Calculated properties

Q: What does r²SCAN+rVV10 give for Pb4STe3 (No. 65) (remark: doubtful: it includes the strain energy of another functional's geometry)?
A: The ΔHf is -0.3 eV per atom.

Task: estimate the DFT-PBE result for AsBi2O8V (No. 82) (under biaxial strain of -0.8% in the (110) plane).
Answer: strain energy per atom 1.032 meV/atom and average in-plane stress (tensile positive) -1.508 GPa

Task: estimate the DFT (LDA) result for cubic diamond (C) ((001)-plane biaxial strain: +2%, cell clamped out of plane).
Answer: lowest q = 0 optical phonon frequency ν_opt (minus sign if imaginary) 1279 cm-1

Q: What does RPBE give for GeO8Si2Sn (No. 47) (applied [100]–[001] shear of +2.25%)?
A: The electron effective mass m* is 0.28 mₑ.

Task: estimate the DFT (LDA) result for MgZn (No. 187).
Answer: DOS within ~0.2 eV of EF 0.296 states/eV per atom and average Fermi velocity 11.03 10⁵ m/s

Task: estimate the DFT-PBEsol result for CdHgSSe (No. 160) (under biaxial strain of -4.5% in the (0001) plane).
Answer: strain energy per atom 32.04 meV/atom and average in-plane stress (tensile positive) -4.151 GPa

Q: What does DFT (LDA) give for SnTe4Ti (No. 164) (under 6 GPa pressure)?
A: The DOS within ~0.2 eV of EF is 0.583 states/eV per atom.

Q: What does r²SCAN+rVV10 give for CdAuSb (P4/nmm)?
A: The electronic DOS g(EF) is 0.313 states/eV per atom.

Task: estimate the rSCAN result for Cu2GaO4Sc (No. 164) (remark: doubtful).
Answer: harmonic mean of the directional hole effective masses 1.369 mₑ

Q: What does PET-OMat-S (machine-learned potential) give for GaRhZr2 (No. 47) (remark: doubtful: it relaxed to a cell whose proportions differ from the given one's by over 8%)?
A: The bulk modulus B0 is 125 GPa.

Task: estimate the PET-MAD-S 1.6 (machine-learned potential) result for Sn2GeSi (P-4m2) (at 4.5 GPa) (remark: without LO-TO splitting).
Answer: top zone-centre optical mode 359 cm-1

Task: estimate the DFT-PBE result for CrO4V (No. 109) (applied [100]–[001] shear of +2.25%).
Answer: magnetization M 0.5 μB/atom